Simulation summary

HSE06 + transition-state theory with a kT/h prefactor predicts that a regular Si-N bond near the interface of Si3N4 on the polar faces of Al0.25Ga0.75N (1.1 Å into the amorphous Si3N4 from interface 2, the N face, (000-1), of Al0.25Ga0.75N against Si3N4, total charge 0, reaction: Si-N + HF → Si-F + H-N) (remark: one path at one site in one model; the bonds that change differ from those named; may include a change elsewhere in the stack; not checked against measurements) has a log10(k_forward [s⁻¹]), ZPE included, at 125 °C of -25.8, a log10(k_forward [s⁻¹]), ZPE included, at 400 °C of -9.7, a base-10 logarithm of the reverse rate constant (s⁻¹) including zero-point energy at 125 °C of -30.5 and a base-10 logarithm of the reverse rate constant (s⁻¹) including zero-point energy at 400 °C of -12.6.
r2SCAN + transition-state theory with a kT/h prefactor predicts that near-interface O vacancy in Al2O3/Al0.25Ga0.75N(0001) (1.7 Å into the amorphous Al2O3 from interface 2, the N face, (000-1), of Al0.25Ga0.75N against Al2O3, total charge +1, reaction: H in the O vacancy → the vacancy + H on a nearby anion) (remark: one path at one site in one model; a higher saddle may be missing; not checked against measurements) has a log10(k_forward [s⁻¹]), ZPE included, at 125 °C of -30.7 and a log10(k_forward [s⁻¹]), ZPE included, at 400 °C of -12.7.
HSE06 + transition-state theory with a kT/h prefactor gives an O vacancy near the interface of HfO2/SiO2 on Si(110) (0.5 Å into the amorphous SiO2 from interface 1, the upper (110) face of Si against SiO2, total charge 0, reaction: Si-Si + HF → Si-F + H-Si) (remark: one path at one site in one model; not checked against measurements) a log10(k_forward [s⁻¹]), ZPE included, at 125 °C of 10.6, a log10(k_forward [s⁻¹]), ZPE included, at 400 °C of 11.8, a base-10 logarithm of the reverse rate constant (s⁻¹) including zero-point energy at 125 °C of -18.2 and a base-10 logarithm of the reverse rate constant (s⁻¹) including zero-point energy at 400 °C of -5.2.
r2SCAN+rVV10 + transition-state theory with a kT/h prefactor gives a threefold-coordinated Si atom with one dangling bond and three Si neighbours, near the interface between Al2O3 and Si(001) (0.5 Å into the Si from interface 2, the lower (001) face of Si against Al2O3, total charge 0, reaction: Si-H + H′2 → Si-H′ + HH′) (remark: one path at one site in one model; the same calculation in HSE06 missed its lab check) a log10(k_forward [s⁻¹]), ZPE included, at 125 °C of -19.0, a log10(k_forward [s⁻¹]), ZPE included, at 400 °C of -5.7, a base-10 logarithm of the reverse rate constant (s⁻¹) including zero-point energy at 125 °C of -17.5 and a base-10 logarithm of the reverse rate constant (s⁻¹) including zero-point energy at 400 °C of -4.8.
HSE06 + transition-state theory with a kT/h prefactor predicts that trivalent Si center back-bonded to two Si atoms and one O atom near the Si(001)/HfO2 interface (0.6 Å into the Si from interface 2, the lower (001) face of Si against HfO2, total charge -1, reaction: Si-H → H in one of that atom's back bonds) (remark: one path at one site in one model; a carrier stays in the bands, so the reacting atoms have another charge; this method missed its lab check) has a log10(k_forward [s⁻¹]), ZPE included, at 125 °C of -12.9 and a log10(k_forward [s⁻¹]), ZPE included, at 400 °C of -2.1.
HISS + transition-state theory with a kT/h prefactor gives a Si dangling bond (backed by three Si, a centre of the Pb family) near the interface of SiO2 on Si0.75Ge0.25(110) coherently strained to Si (0.9 Å into the Si0.75Ge0.25 from interface 1, total charge 0, reaction: Si-H + HF → Si-F + H2) (remark: one path at one site in one model; not checked against measurements) a log10(k_forward [s⁻¹]), ZPE included, at 125 °C of -8.6, a log10(k_forward [s⁻¹]), ZPE included, at 400 °C of 0.4, a base-10 logarithm of the reverse rate constant (s⁻¹) including zero-point energy at 125 °C of -17.8 and a base-10 logarithm of the reverse rate constant (s⁻¹) including zero-point energy at 400 °C of -5.0.
r2SCAN+rVV10 + transition-state theory with a kT/h prefactor gives an O dangling bond (backed by one Hf) near the interface of amorphous HfO2 on monolayer WS2 (1.4 Å into the amorphous HfO2 from interface 1, total charge 0, reaction: O-H → bare O + H on a nearby anion) (remark: one path at one site in one model; not checked against measurements) a log10(k_forward [s⁻¹]), ZPE included, at 125 °C of 4.9 and a log10(k_forward [s⁻¹]), ZPE included, at 400 °C of 8.4.
HSE06 + transition-state theory with a kT/h prefactor gives an intact Al–O bond close to the Al2O3/InAs(001) interface with In termination (2.4 Å into the amorphous Al2O3 from interface 1, the upper cation-terminated (001) face of InAs against Al2O3, total charge 0, reaction: among the atoms of Al-O + H2, a step that breaks O-Al, O-Al, Al-O, Al-O, Al-O, Al-O and H-H and forms In-H, Al-O, Al-O, O-Al and O-H) (remark: one path at one site in one model; a more direct path may be much lower; an end point may not be fully relaxed; HSE06 and r2SCAN have different tops; not checked against measurements) a log10(k_forward [s⁻¹]), ZPE included, at 125 °C of 7.3, a log10(k_forward [s⁻¹]), ZPE included, at 400 °C of 9.8, a base-10 logarithm of the reverse rate constant (s⁻¹) including zero-point energy at 125 °C of 9.2 and a base-10 logarithm of the reverse rate constant (s⁻¹) including zero-point energy at 400 °C of 10.9.
HISS + transition-state theory with a kT/h prefactor predicts that Si3≡C• adatom over a second-layer C near the polar-face nitrided SiO2/4H-SiC interface (0.5 Å into the amorphous SiO2 from interface 1, the Si face, (0001), of 4H-SiC against nitrided SiO2, total charge -1, reaction: C-H + H in a bond of the channel → bare C + H2) (remark: one path at one site in one model; the bonds that change differ from those named; a lower spin state wasn't relaxed; the same calculation in HSE06 missed its lab check) has a log10(k_forward [s⁻¹]), ZPE included, at 125 °C of -44.0, a log10(k_forward [s⁻¹]), ZPE included, at 400 °C of -20.5, a base-10 logarithm of the reverse rate constant (s⁻¹) including zero-point energy at 125 °C of 2.9 and a base-10 logarithm of the reverse rate constant (s⁻¹) including zero-point energy at 400 °C of 7.2.
HISS + transition-state theory with a kT/h prefactor gives a near-interface O dangling bond back-bonded to three Hf for amorphous HfO2 on monolayer MoS2 (1.4 Å into the amorphous HfO2 from interface 2, total charge 0, reaction: O-H → bare O + H on a nearby anion) (remark: one path at one site in one model; not checked against measurements) a log10(k_forward [s⁻¹]), ZPE included, at 125 °C of 10.0, a log10(k_forward [s⁻¹]), ZPE included, at 400 °C of 11.4, a base-10 logarithm of the reverse rate constant (s⁻¹) including zero-point energy at 125 °C of 8.7 and a base-10 logarithm of the reverse rate constant (s⁻¹) including zero-point energy at 400 °C of 10.7.
HSE06 + transition-state theory with a kT/h prefactor gives a Si dangling bond (backed by two Si and one Ge) near the interface of HfO2/SiO2 on Si0.5Ge0.5(001) strained to Si (0.6 Å into the Si0.5Ge0.5 from interface 4, the lower (001) face of Si0.5Ge0.5 against SiO2, total charge +1, reaction: Si-H + H in a bond of the channel → bare Si + H2) (remark: one path at one site in one model; this method missed its lab check) a log10(k_forward [s⁻¹]), ZPE included, at 125 °C of 4.6, a log10(k_forward [s⁻¹]), ZPE included, at 400 °C of 8.3, a base-10 logarithm of the reverse rate constant (s⁻¹) including zero-point energy at 125 °C of 9.0 and a base-10 logarithm of the reverse rate constant (s⁻¹) including zero-point energy at 400 °C of 10.8.
HSE06 + transition-state theory with a kT/h prefactor predicts that trivalent Ge center back-bonded to two Ge atoms and one O atom near the Ge(001)/Al2O3 interface (0.9 Å into the Ge from interface 1, the upper (001) face of Ge against Al2O3, total charge -1, reaction: Ge-H + H in a bond of the channel → bare Ge + H2) (remark: one path at one site in one model; the reactants have a lower arrangement; not checked against measurements) has a log10(k_forward [s⁻¹]), ZPE included, at 125 °C of 6.8 and a log10(k_forward [s⁻¹]), ZPE included, at 400 °C of 9.5.
r2SCAN+rVV10 + transition-state theory with a kT/h prefactor predicts that a regular Si-Si bond near the interface of SiO2 on Si(001) (model 3) (1.6 Å into the Si from interface 1, total charge 0, reaction: Si-Si + HCl → Si-Cl + H-Si) (remark: one path at one site in one model; more than one step, with one saddle converged; not checked against measurements) has a log10(k_forward [s⁻¹]), ZPE included, at 125 °C of -3.4, a log10(k_forward [s⁻¹]), ZPE included, at 400 °C of 3.5, a base-10 logarithm of the reverse rate constant (s⁻¹) including zero-point energy at 125 °C of 2.7 and a base-10 logarithm of the reverse rate constant (s⁻¹) including zero-point energy at 400 °C of 7.1.
HSE06 + transition-state theory with a kT/h prefactor predicts that an O vacancy near the interface of SiO2 on Si0.5Ge0.5(001) at its own lattice constant (0.1 Å into the Si0.5Ge0.5 from interface 1, total charge 0, reaction: Si-Si + H2 → Si-H + H-Si) (remark: one path at one site in one model; the reactants have a lower arrangement; not checked against measurements) has a log10(k_forward [s⁻¹]), ZPE included, at 125 °C of -5.7 and a log10(k_forward [s⁻¹]), ZPE included, at 400 °C of 2.1.
r2SCAN + transition-state theory with a kT/h prefactor predicts that a regular O atom near the interface of amorphous SiO2 on β-Ga2O3(-201) (1.0 Å into the β-Ga2O3 from interface 1, total charge +1, reaction: O-H → H on another O, sought towards the channel's middle) (remark: one path at one site in one model; not checked against measurements) has a log10(k_forward [s⁻¹]), ZPE included, at 125 °C of -10.4, a log10(k_forward [s⁻¹]), ZPE included, at 400 °C of -0.7, a base-10 logarithm of the reverse rate constant (s⁻¹) including zero-point energy at 125 °C of -10.7 and a base-10 logarithm of the reverse rate constant (s⁻¹) including zero-point energy at 400 °C of -0.8.
r2SCAN + transition-state theory with a kT/h prefactor gives a Ga dangling bond (backed by three N) near the interface of SiO2 on GaN(1-100) (0.7 Å into the GaN from interface 2, total charge 0, reaction: Ga• + HF → Ga-F + H) (remark: one path at one site in one model; an end point may not be fully relaxed; more than one step, with one saddle converged; not checked against measurements) a log10(k_forward [s⁻¹]), ZPE included, at 125 °C of -1.5, a log10(k_forward [s⁻¹]), ZPE included, at 400 °C of 4.6, a base-10 logarithm of the reverse rate constant (s⁻¹) including zero-point energy at 125 °C of 5.4 and a base-10 logarithm of the reverse rate constant (s⁻¹) including zero-point energy at 400 °C of 8.7.